DFT results

Formula	Theory	Remark	Result
a single Cu adatom at an A step (with a square microfacet), with Ta in every second site of its edge, of Cu(111)	transition-state theory on PBEsol with r2SCAN+rVV10's prefactor	the same calculation in r2SCAN+rVV10 missed its lab check on barriers; the added element's arrangement is assumed; the prefactor is assumed, and may be tenfold off; only a scale, as the barrier is under 3 kT	kex,down per path (T = 100 °C) 1.7e+11 s⁻¹; kex,down per path (T = 250 °C) 3.4e+11 s⁻¹; kex,down per path (T = 400 °C) 5.1e+11 s⁻¹
lone iridium adatom at a B step on Ir(111) whose edge has magnesium in every second site	transition-state theory on r2SCAN+rVV10	this method missed its lab check on barriers; the adatom is metastable, as it's lower once it enters or rearranges the surface; the program warned about an electronic state; the added element's arrangement is assumed; the prefactor is assumed, and may be tenfold off	kex,down per path (T = 25 °C) 88000 s⁻¹; kex,down per path (T = 100 °C) 2.7e+06 s⁻¹; kex,down per path (T = 250 °C) 1.4e+08 s⁻¹; kex,down per path (T = 400 °C) 1.2e+09 s⁻¹
single Mo adatom at an A step (with a square microfacet) of Rh(111)	transition-state theory on r2SCAN+rVV10 with PBEsol's prefactor	this method missed its lab check on barriers; the adatom is metastable, as it's lower once it enters or rearranges the surface; the slab's magnetism may be an artefact; the prefactor is assumed, and may be tenfold off	kex,down per path (T = 25 °C) 2.3e+08 s⁻¹; kex,down per path (T = 100 °C) 1.6e+09 s⁻¹; kex,down per path (T = 250 °C) 1.5e+10 s⁻¹; kex,down per path (T = 400 °C) 5e+10 s⁻¹